the 2×1-reconstructed Si₀.₅Ge₀.₅(100) surface, one H per dimer atom, after 4.9 H per square nanometre are replaced by Cl (surface unit cell of 1.23 nm²) was studied in r2SCAN+rVV10 (remark: from a provisional projection; one random arrangement of the alloy), where its mean ICOHP of the intact back bonds to Ge, Si before the modification (surface Ge bonded to 1 Cl of the added atoms) equals -5.13 eV and its mean ICOHP of the intact back bonds to Ge, Si after the modification (surface Ge bonded to 1 Cl of the added atoms) equals -5.05 eV.